DFT results

Na on Cd's site next to a vacancy of Te in zinc-blende CdTe in F-43m (charge +1, atom: Na with 3 Te at 2.95 Å, part of the defect) was studied in r2SCAN ΔSCF (remark: such values missed their lab check, which had only other elements), where its Na 1s binding energy minus that of sodium substituting for cadmium in charge state -1 equals 1.50 eV, its Na 1s BE shift due to initial-state effects, relative to the Na-on-Cd defect at q = -1 equals 1.35 eV and its final-state contribution to the Na 1s core-level shift relative to Na on the Cd site in charge state -1 equals 0.15 eV.